crystal; case; method; remark; result
rutile TiO2 with 2 Sc for Ti and 1 O vacancy in 8 formula units; lowest arrangement found, (110) film clamped to the lattice of IrO2, space group Imm2, the ideal rutile cell's axes a ≤ b, single domain at 0 K and fixed strain; LDA; "the same calculation in r2SCAN+rVV10 missed its lab check; for one orientation of the dopants; r2SCAN+rVV10 missed a lab check of how strain shifts anatase's soft mode; undoped rutile TiO2 comes out much too soft"; "out-of-plane ΔP at 1 MV/cm (softer polarity) 1.85 μC/cm²; out-of-plane energy storage density at 1 MV/cm (softer polarity) 0.93 J/cm³"
Cu2O(100) model of the Cu native oxide, with 5.6 bridging OH sites per nm²; reaction O-H* + butanal → O-(butanal·H)*, 1.43 nm² slab cell, gas phase at 10 Pa; transition-state theory on optB88-vdW//r2SCAN+rVV10; r2SCAN+rVV10 missed its lab check on sticking probabilities; "activation energy for reaction out of the adsorbed state from the Arrhenius equation at 250 °C 1.36 eV; common logarithm of the forward reaction rate coefficient (per second, from the adsorbed state) at 250 °C -1.2; log10(k_−1/s⁻¹) for the reverse step at 250 °C -0.6; log10 of the site-normalized forward reaction rate in s⁻¹ at 250 °C, treating the reaction as irreversible -7.3"